Within r²SCAN, tetragonal PtS is found to have a C33 of 322.7 GPa, a C44 of 29.04 GPa, a Poisson's ratio (Hill) of 0.387, a polycrystalline longitudinal sound velocity of 4.364 km s⁻¹, a polycrystalline shear wave velocity of 1.877 km s⁻¹ and an elastic-constant Debye temperature TD of 238.0 K.
Within PBEsol, the Al-La-Zn-In compound AlLaZnIn2 [#107] is found to have a C33 of 118.9 GPa, a C44 of 41.67 GPa, an unscreened plasma energy averaged over polarisation directions of 3.385 eV, a Drude ħω_p (ab-plane component) of 3.709 eV, an intraband plasma energy for polarisation parallel to the c axis of 2.622 eV and a ρ0λ averaged over transport directions of 29.05 10⁻¹⁶ Ω m².
the Rh-Pt compound RhPt3 [#123] was studied in r²SCAN, where its C33 equals 351.0 GPa, its C44 equals 85.53 GPa, its Poisson's ratio (Hill) equals 0.374, its polycrystalline longitudinal sound velocity equals 4.431 km s⁻¹, its polycrystalline shear wave velocity equals 1.987 km s⁻¹ and its elastic-constant Debye temperature TD equals 270.9 K.
Within PBEsol, the Nb-Mo-Pt compound NbMo2Pt [#131] is found to have a C33 of 464.6 GPa, a C44 of 58.50 GPa, a Poisson's ratio (Hill) of 0.340, a polycrystalline longitudinal sound velocity of 5.571 km s⁻¹, a polycrystalline shear wave velocity of 2.745 km s⁻¹ and an elastic-constant Debye temperature TD of 366.1 K.
the Sc-Ta-Ag compound ScTaAg8 [#83] was studied in HSE06, where its C33 equals 132.9 GPa, its C44 equals 69.27 GPa, its Poisson's ratio (Hill) equals 0.331, its polycrystalline longitudinal sound velocity equals 3.983 km s⁻¹, its polycrystalline shear wave velocity equals 2.003 km s⁻¹ and its elastic-constant Debye temperature TD equals 257.1 K.
Within PBEsol, Hf6C2O [#162] is found to have a C33 of 297.3 GPa, a C44 of 79.23 GPa, a highest zone-center phonon frequency of the computed cell of 613.9 cm^-1, a Poisson's ratio (Hill) of 0.282, a polycrystalline longitudinal sound velocity of 4.712 km s⁻¹ and a polycrystalline shear wave velocity of 2.594 km s⁻¹.
Within HSEsol, platinum nickel germanide (PtNi2Ge3) [#123] is found to have a C33 of 203.5 GPa, a C44 of 7.50 GPa, a Poisson's ratio (Hill) of 0.468, a polycrystalline longitudinal sound velocity of 4.026 km s⁻¹, a polycrystalline shear wave velocity of 0.987 km s⁻¹ and an elastic-constant Debye temperature TD of 141.9 K.
Within PBEsol, Ti3Fe2Ga3 [P-62m] is found to have a C33 of 249.7 GPa, a C44 of 87.63 GPa, a Poisson's ratio (Hill) of 0.273, a polycrystalline longitudinal sound velocity of 6.154 km s⁻¹, a polycrystalline shear wave velocity of 3.442 km s⁻¹ and an elastic-constant Debye temperature TD of 473.7 K.
titanium niobium antimonide (TiNb5Sb2) [#115] was studied in PBEsol, where its C33 equals 293.6 GPa, its C44 equals 61.34 GPa, its Poisson's ratio (Hill) equals 0.327, its polycrystalline longitudinal sound velocity equals 5.528 km s⁻¹, its polycrystalline shear wave velocity equals 2.803 km s⁻¹ and its elastic-constant Debye temperature TD equals 358.2 K.
Within PBEsol, MgAu5Al [P4/mmm] is found to have a C33 of 158.8 GPa, a C44 of 54.51 GPa, a Poisson's ratio (Hill) of 0.390, a polycrystalline longitudinal sound velocity of 3.475 km s⁻¹, a polycrystalline shear wave velocity of 1.478 km s⁻¹ and an elastic-constant Debye temperature TD of 191.8 K.
titanium vanadium indium carbide (TiVInC) [#164] was studied in PBEsol, where its C33 equals 270.2 GPa, its C44 equals 106.2 GPa, its Poisson's ratio (Hill) equals 0.208, its polycrystalline longitudinal sound velocity equals 6.488 km s⁻¹, its polycrystalline shear wave velocity equals 3.940 km s⁻¹ and its elastic-constant Debye temperature TD equals 540.4 K.
the Mo-Ni-In compound MoNi6In [#123] was studied in PBEsol, where its C33 equals 286.5 GPa, its C44 equals 107.4 GPa, its Poisson's ratio (Hill) equals 0.312, its polycrystalline longitudinal sound velocity equals 5.811 km s⁻¹, its polycrystalline shear wave velocity equals 3.037 km s⁻¹ and its elastic-constant Debye temperature TD equals 442.5 K.